First-principles data

[HSE06 on r2SCAN geometries] InGaZnO4 in a low-density amorphous state at 5.53 g/cm³, Zn atom (bonded to 4 O; 3.56 Å from the defect) at interstitial H (charge -1; as H on metal; nearest metals Ga at 1.5 Å, Ga at 2.5 Å, Ga at 2.6 Å, Zn at 3.2 Å and Ga at 3.4 Å) (remark: such values missed their lab check; a learned potential made the glass; usually not the lowest form at this charge; includes a lasting rearrangement of the glass): quadrupole coupling C_Q of ⁶⁷Zn = -19.7 MHz
[r2SCAN] amorphous In-Zn oxide (In:Zn = 1:3), Zn atom (bonded to 4 O; 3.80 Å from the defect) at interstitial H (charge +1; as a hydroxyl; nearest metals Zn at 2.1 Å, Zn at 2.4 Å, In at 2.6 Å, In at 2.7 Å and Zn at 2.7 Å) (remark: such values missed their lab check; a learned potential made the glass; includes a lasting rearrangement of the glass; the sign means little, as η is near 1): quadrupole coupling C_Q of ⁶⁷Zn = -16.7 MHz, field-gradient asymmetry η = 0.97
[r2SCAN] amorphous multicomponent oxide with In, Ga and Zn cations in a mole ratio of 2:1:2, Zn atom (bonded to 4 O; 3.97 Å from the defect) at interstitial H (charge -1; as H on metal; nearest metals Zn at 1.6 Å, Zn at 1.7 Å, Ga at 2.8 Å, Zn at 3.3 Å and Ga at 3.3 Å) (remark: such values missed their lab check; a learned potential made the glass; usually not the lowest form at this charge): quadrupole coupling C_Q of ⁶⁷Zn = -19.5 MHz, field-gradient asymmetry η = 0.60
[HSE06 on r2SCAN geometries] amorphous multicomponent oxide with In, Ga and Zn cations in a mole ratio of 4:2:3, Zn atom (neighbours O at 1.94, 1.94 and 2.01 Å; H at 1.70 Å; nearest metal In at 2.97 Å; 1.7 Å from the defect) at interstitial H (charge -1; as H on metal; nearest metals Zn at 1.7 Å, Zn at 1.8 Å, In at 2.4 Å, In at 3.2 Å and Ga at 3.2 Å) (remark: such values missed their lab check; a learned potential made the glass; usually not the lowest form at this charge; includes a lasting rearrangement of the glass): quadrupole coupling C_Q of ⁶⁷Zn = 22.2 MHz, field-gradient asymmetry η = 0.47
[r2SCAN] amorphous Ga-Zn oxide (Ga:Zn = 1:5), Zn atom (bonded to 3 O at 1.85 to 1.98 Å), defect-free, quenched sample 2 (remark: such values missed their lab check; a learned potential made the glass): quadrupole coupling C_Q of ⁶⁷Zn = 49.5 MHz, field-gradient asymmetry η = 0.72